When Tl(0001) on GaN(11−20) (wurtzite structure) is calculated with r2SCAN+rVV10 (remark: this method failed its lab check), the separation work is 0.85 J m⁻², the min(W_sep, 2γ_metal) is 0.85 J m⁻² and the contact angle (CA) is 35 °.